KB6 (potassium hexaboride) [Pm-3m, no. 221]
functional: r2SCAN meta-GGA
mass density: 2.32 g/cm3
energy relative to competing phases: -8 meV per atom
crystal binding energy relative to isolated atoms: 5.49 eV/atom
DOS at the Fermi level: 0.16 per eV per atom
measured: density 2.29 g/cm³ (CaB6 type, cubic, liquid displacement)

ZrBr4 (zirconium tetrabromide) [I-42m, no. 121]
functional: r2SCAN+rVV10
mass density: 3.74 g/cm3
crystal binding energy relative to isolated atoms: 3.87 eV/atom
measured: ZrBr4 (Pa-3): cohesive energy 3.75 eV per atom (heats of formation); ZrBr4 (cubic, Pa-3): density 3.98 g/cm³ (298 K)

RbSn2Br5 [I4/mcm, no. 140]
functional: r2SCAN+rVV10
mass density: 4.71 g/cm3
energy relative to competing phases: -17 meV per atom
crystal binding energy relative to isolated atoms: 3.06 eV/atom

Mg4Pt4Ga [I4/mmm]
functional: GGA-PBE
mass density: 10.75 g/cm3
energy relative to competing phases: 106 meV per atom
crystal binding energy relative to isolated atoms: 4.12 eV/atom
DOS at the Fermi level: 0.31 per eV per atom

Sr2Sb2O2S3 [C2/c]
functional: r2SCAN+rVV10
mass density: 4.58 g/cm3
energy relative to competing phases: -10 meV per atom
crystal binding energy relative to isolated atoms: 4.46 eV/atom

RbTaO2Cl2 [P4/mmm]
functional: r2SCAN+rVV10
mass density: 4.83 g/cm3
energy relative to competing phases: 78 meV per atom
crystal binding energy relative to isolated atoms: 5.43 eV/atom

Y3CI4 [P21/m]
functional: r2SCAN+rVV10
mass density: 5.33 g/cm3
energy relative to competing phases: 31 meV per atom
crystal binding energy relative to isolated atoms: 4.64 eV/atom
DOS at the Fermi level: 0.30 per eV per atom

double perovskite K2NaGaF6
functional: r2SCAN+rVV10
mass density: 3.48 g/cm3
energy relative to competing phases: -49 meV per atom
crystal binding energy relative to isolated atoms: 4.27 eV/atom